Computed values

Compound	Case	Theory	Remark	Defect-induced Pt 4f BE shift without final-state effects (mean of 2 atoms 3.4 Å from the defect center) [eV]	Defect-induced Pt 4f BE shift in the initial-state approximation (one atom, 3.5 Å from the defect center) [eV]	Defect-induced O 1s BE shift in the initial-state approximation (one atom, 3.5 Å from the defect center) [eV]
monoclinic HfO2(010) between Pt(111) electrodes	interstitial O (1.9 Å into the monoclinic HfO2(010) from the electrode's outer plane; nearest its centre are O at 0.0 Å, Pt at 2.0 Å and Hf at 2.1 Å) in a stack	PBEsol on r²SCAN geometries	atoms' shifts narrowly missed their lab check; one small model of the interface	-0.06	-0.04	-0.05